DFT results

r2SCAN predicts that TiNb3Mn4 [P4/mmm] has an E$_f$ of -0.01 eV atom⁻¹.
r2SCAN predicts that rhombohedral MnScCr$_2$Se$_6$ [R3, rhombohedral] has a mean energy of the filled selenium 4p states measured from the Fermi level of -3.02 eV.
r²SCAN+U+rVV10 gives trigonal Tl$_3$PbMn$_2$Cl$_9$ [P-3m1, trigonal] a magnetic moment per atom of 0.00 μ_B/atom.
r²SCAN+rVV10 gives triclinic AgC$_2$N$_2$H$_4$S [P-1, triclinic] a ⟨q$_{Bader}$⟩(Ag) of 0.56 e, a ⟨q$_{Bader}$⟩(C) of 0.44 e, a ⟨q$_{Bader}$⟩(N) of -1.26 e, a ⟨q$_{Bader}$⟩(H) of 0.22 e and a ⟨q$_{Bader}$⟩(S) of 0.18 e.
r²SCAN+rVV10 gives trigonal C$_7$H$_3$N$_2$NaO$_6$ [P3$_1$21, trigonal] a 1s-projected electron count per H site in the occupied bands of 0.6 and a hydrogen 1s band centre (filled states only, valence band top at zero) of -5.63 eV.
r2SCAN predicts that monoclinic ScCo$_3$As$_2$ [C2/m, monoclinic] has a ⟨q$_{Bader}$⟩(Sc) of 1.62 e, a ⟨q$_{Bader}$⟩(Co) of -0.07 e and a ⟨q$_{Bader}$⟩(As) of -0.70 e.
r²SCAN+rVV10 shifted to the HSE06 gap predicts that EuBr2 [P4/n] has a direct-transition absorption onset at α = 1 × 10⁴ cm⁻¹ of 3.51 eV, a calculated energy difference ΔE (absorption onset minus band gap) of 0.18 eV, a direct-transition absorption onset at α = 10 × 10⁴ cm⁻¹ of 4.06 eV, an α at 589 nm (direct transitions only) of 0.00 per μm and a photovoltaic efficiency limit of a 0.5 μm film from direct optical transitions of 1.4 %.
r2SCAN gives orthorhombic La$_3$Rh$_4$Sb$_4$ [Immm, orthorhombic] an imaginary part of the interband dielectric function at 3 eV of 11 and an imaginary part of the interband dielectric function at 5 eV of 8.5.